According to r2SCAN, monoclinic Cu3Ti2Ta2O12 (C2/m) has a sizes of spin moments (with spin-orbit coupling, Cu) of 0.65 μB.
According to r2SCAN, ScMgIn6 (P4/mmm) has a reflectance (450 nm) of 72 %, a reflectance (550 nm) of 76 %, a reflectance (633 nm) of 78 % and a reflectance (650 nm) of 78 %.
According to r2SCAN, tetragonal In4AsS3 (I4/mmm) has an energy of formation of -0.51 eV per atom.
According to r2SCAN, Rb3SmV2O8 (P-3m1) has a volume of 17.9 Å³ per atom.
According to r2SCAN, orthorhombic Ba4Ag3Sn (Pmm2) has a permittivity at 633 nm (ε1) of -3.4 and a permittivity at 633 nm (ε2) of 10.
At the r2SCAN level, rhombohedral Fr4KLiGa2F12 (R-3m) shows an electron mass (in the ab plane) of 0.43 m_e and an electron mass (along c) of 0.41 m_e.
According to r2SCAN, hexagonal LaAgAl (P-62m) has a resistivity times mean free path along worst axis of 39.6 ×10⁻¹⁶ Ω m².
At the r²SCAN+rVV10 shifted to the HSE06 gap level, tetragonal CaCe2Se4 (I-42d) shows a refractive index at 589 nm (across c) of 2.68 and a refractive index at 589 nm (along c) of 2.70.
According to r2SCAN, orthorhombic EuAg2 (Imma) has a mean Bader charge (Eu) of 1.29 e and a mean Bader charge (Ag) of -0.65 e.
At the r2SCAN level, La4Ru2In (P1) shows a mean Bader basin volume (La) of 26.9 Å³, a mean Bader basin volume (Ru) of 30.3 Å³ and a mean Bader basin volume (In) of 36.4 Å³.
At the r2SCAN level, monoclinic Co7Ge3 (C2/m) shows a resistivity times mean free path along worst axis of 14.7 ×10⁻¹⁶ Ω m² and a spin polarisation of current of 82 %.
At the r2SCAN level, orthorhombic Ca2MnWN4 (Pmn21) shows an electrons per atom (filled shells, Mn 3d) of 5.2, a band centre from the valence band top (filled shells, Mn 3d) of -2.10 eV, an electrons per atom (filled shells, W 5d) of 3.6, a band centre from the valence band top (filled shells, W 5d) of -4.11 eV, an electrons per atom (filled shells, N 2p) of 4.4 and a band centre from the valence band top (filled shells, N 2p) of -2.88 eV.
At the r²SCAN+rVV10 level, orthorhombic Ac3Bi2Te (Immm) shows a plasma frequency of 3.29 eV, a rms Fermi velocity of 6.99 ×10⁵ m/s, a resistivity times mean free path of 32.6 ×10⁻¹⁶ Ω m², a lowest plasma frequency of 2.98 eV, a highest plasma frequency of 3.44 eV and a resistivity times mean free path along best axis of 29.7 ×10⁻¹⁶ Ω m².
At the r2SCAN level, monoclinic HfPt3Al (C2/m) shows a permittivity at 633 nm (ε1) of 2.2 and a permittivity at 633 nm (ε2) of 20.
At the r2SCAN level, Ca2Ni3Zn2 (C2/m) shows a permittivity at 633 nm (ε1) of -5.5 and a permittivity at 633 nm (ε2) of 18.
According to r²SCAN+U, PbNiMo2O8 (P-3m1) has an electrons per atom (filled shells, Pb 6s) of 1.9, a band centre from the valence band top (filled shells, Pb 6s) of -5.41 eV, an electrons per atom (filled shells, Pb 6p) of 0.7, a band centre from the valence band top (filled shells, Pb 6p) of -3.33 eV, an electrons per atom (filled shells, Ni 3d) of 8.1 and a band centre from the valence band top (filled shells, Ni 3d) of -2.09 eV.